First-principles data

Crystal, Symmetry, Case, Theory, "S (600 K, doping 1e+18 cm⁻³) [μV/K]", "S (600 K, doping 1e+19 cm⁻³) [μV/K]", "S (600 K, doping 1e+20 cm⁻³) [μV/K]", "S (600 K, doping 1e+21 cm⁻³) [μV/K]"
cubic Yb3PbO, Pm-3m, conduction electrons, HSE06 + SOC, -35, -100, -132, -25
SeO2, P42/mbc, electrons, r2SCAN + SOC, -683, -485, -291, -125